| Formula | Symmetry | Method | Heat of formation [eV atom⁻¹] |
|---|---|---|---|
| Sn3Te | P4/mmm | GGA-PBEsol | -0.11 |
| ScLaRu$_2$Sn$_2$ | P4mm, #99 | r²SCAN+SOC | -0.58 |
| SnGe$_4$Si$_7$ | P3m1, #156 | AM05+SOC | 0.07 |
| LiSrBi | P4/nmm, #129 | SOGGA | -0.83 |